ordered In0.25Ga0.75P0.75Sb0.125As0.125 (P1) was studied in r²SCAN, where its electron effective mass m* equals 0.10 m0.

Within Stillinger-Weber (force field), ordered Hg0.2Zn0.8Se0.1S0.5Te0.4 (R3m) is found to have a V/N of 24.3 Å³ per atom.

A (110) slab of Ti (titanium) (Fm-3m) (22.9 Å film) was studied in optB88-vdW, where its density of states within about 0.2 eV of the Fermi energy equals 1.644 states/eV per atom.

A Cl-for-Se substitution (Cl_Se) in ordered Cd0.5Zn0.5S0.5Se0.5 (P3m1) (1 in 9) was studied in PBEsol+D3(BJ) (remark: doubtful: it includes the strain energy of another functional's geometry), where its substitutional energy equals 0.25 eV.

Within PBEsol, fluorite-type platinum dialuminide (Fm-3m) is found to have a density of states within about 0.4 eV of the Fermi energy of 0.390 states/eV per atom.

Within PBE+D3, a N-for-O substitution (N_O) (6-fold site) in hexagonal lanthanum sesquioxide (P-3m1) (under +1.5% of biaxial strain in the (0001) plane, 1 in 18) (remark: doubtful: it includes the strain energy of another functional's geometry) is found to have a substitutional energy of 4.97 eV.

Within PBE0@PBE, a (110)-oriented zinc-blende Si0.5Ge0.5 surface (5.9 Å film, hydrogen-capped) is found to have a calculated energy band gap of 2.82 eV. As measured, Si0.5Ge0.5 (alloy, amorphous) has an optical gap of 1.43 eV (film, hydrogenated a-Si,Ge:H, about 50 at.% Ge, magnetron sputtered, Tauc plot).

A two-dimensional (2D) nanosheet of Si3H (with Br for the outermost H) was studied in PBE0@PBE, where its calculated energy band gap equals 2.16 eV.